First-principles data

Au2S (Pn-3m) | DFT (PBEsol) (remark: without LO-TO splitting) | top zone-centre optical mode: 409 cm^-1
RbKCa2As2 (P4mm) | DFT (PBEsol) (remark: without LO-TO splitting) | top zone-centre optical mode: 224 cm^-1
solid hydrogen peroxide (HO) (P41212), at 6 GPa | MACE-MPA-0+D3(BJ) (machine-learned potential) (remark: without LO-TO splitting) | top zone-centre optical mode: 3000 cm^-1
GeCu2O4 (C2/c), +2.4% uniaxial strain along [100], other dimensions held | hybrid DFT (HSE06) (remark: without LO-TO splitting) | top zone-centre optical mode: 792 cm^-1
Hf3PtS3Se5 (P3m1), +1% biaxial strain in the (0001) plane | rVV10 (remark: without LO-TO splitting) | top zone-centre optical mode: 296 cm^-1
AlNbO4 (Pnc2) | SevenNet-0 (machine-learned potential) (remark: without LO-TO splitting) | top zone-centre optical mode: 828 cm^-1
Au2GeSSe2 (Cmc21) | PET-OMat-S (machine-learned potential) (remark: doubtful: it relaxed to a cell whose proportions differ from the given one's by over 8%; without LO-TO splitting) | top zone-centre optical mode: 359 cm^-1
Zn7S2Se2Te3 (R3m) | Stillinger-Weber (force field) (remark: without LO-TO splitting) | top zone-centre optical mode: 417 cm^-1